Simulation summary

In2GaAl2P5 [Cm] was studied in DFT-PBEsol, where its average P-site bond length (4 nearest neighbors) equals 2.437 Å.
Al4PN3 [Cm] was studied in DFT-r2SCAN, where its average P-site bond length (4 nearest neighbors) equals 2.204 Å.